We ran r2SCAN on LaRhSb [F-43m] and found that its volume is 26 Å³/atom. We ran PBE on ThGa [Pnma, No. 62] and found that its volume is 26 Å³/atom.